DFT results

HSE06 hybrid DFT gives monoclinic AlSbSe [Cm] (on the lattice of InSbSe) a calculated smallest direct gap of 1.971 eV.